CoZr4N5 (space group I4/m) (spin-polarized, FM) was studied in vdW-DF2 (remark: doubtful: it includes the strain energy of another functional's geometry), where its E_form equals -1.53 eV atom⁻¹. Within LDA, SnC2O4 (space group C2/c) (remark: doubtful: it includes the strain energy of another functional's geometry) is found to have an E_form of -1.38 eV atom⁻¹. Within PBEsol+D3(BJ), C8H6S2 (space group P21/c) (remark: doubtful: it includes the strain energy of another functional's geometry) is found to have an E_form of 0.06 eV atom⁻¹. Within HSE, TaCr2 (space group P63/mmc) is found to have an E_form of 0.61 eV atom⁻¹. As measured, TaCr2 (phase not stated) has a formation enthalpy of -6.45 kcal/mol (298 K). Within HSE, Rb3NbSe3Te (space group Cc) is found to have an E_form of -1.16 eV atom⁻¹. CoCuBi (space group F-43m) was studied in PET-OMat-S (machine-learned potential), where its E_form equals 0.61 eV atom⁻¹. Within r²SCAN, Mg4ScSe5 (space group I4/mmm) is found to have an E_form of -1.50 eV atom⁻¹. Within PET-MAD-S 1.6 (machine-learned potential), Mg4Pd3In (space group P4/mmm) is found to have an E_form of -0.58 eV atom⁻¹. HfVSi4C6 (space group Cm) was studied in HSE (remark: doubtful: it includes the strain energy of another functional's geometry), where its E_form equals -0.09 eV atom⁻¹. Within SevenNet-l3i5 (machine-learned potential), vysotskite (PdS) (space group P42/m) is found to have an E_form of -0.36 eV atom⁻¹. In experiments on PdS (P42/m), the formation enthalpy is -18 kcal/mol (298 K). Au2PdSn4 (space group R-3m) was studied in GGA-PBEsol, where its E_form equals -0.28 eV atom⁻¹. Hf8Co (space group I4/mmm) was studied in PET-OMat-S (machine-learned potential), where its E_form equals 0.08 eV atom⁻¹. Within LDA, Zr2CrTi2Mn (space group Cmcm) (remark: doubtful: it includes the strain energy of another functional's geometry) is found to have an E_form of -0.07 eV atom⁻¹. CuIn4Sb4S (space group R3m) was studied in PET-OMat-S (machine-learned potential), where its E_form equals -0.03 eV atom⁻¹. BaSrInVO6 (space group F-43m) was studied in TM, where its E_form equals -2.58 eV atom⁻¹. Within r²SCAN, Cs3BiAs6Se12 (space group P-3) is found to have an E_form of -0.54 eV atom⁻¹. TiTaFeNi (space group F-43m) was studied in r²SCAN+rVV10 (remark: doubtful), where its E_form equals -0.16 eV atom⁻¹. Pd9Pb2Ge (space group P-3m1) was studied in PET-OMat-S (machine-learned potential), where its E_form equals -0.30 eV atom⁻¹. Within r²SCAN, BaLu2PdO5 (space group P4/mbm) is found to have an E_form of -2.96 eV atom⁻¹. Within r²SCAN, PbGe2SeTe2 (space group Cm) is found to have an E_form of -0.23 eV atom⁻¹. CoB2SnO6 (space group R-3) was studied in GGA-PBEsol, where its E_form equals -1.90 eV atom⁻¹. Co3Ag2Cu (space group C2/m) was studied in SevenNet-0 (machine-learned potential) (remark: doubtful: it relaxed to a cell whose proportions differ from the given one's by over 8%), where its E_form equals 0.21 eV atom⁻¹. Fe2Co2Pd3 (space group R3m) was studied in r²SCAN, where its E_form equals -0.02 eV atom⁻¹. Ta2Re2S5Te3 (space group P3m1) was studied in LDA (remark: doubtful: it includes the strain energy of another functional's geometry), where its E_form equals -0.61 eV atom⁻¹.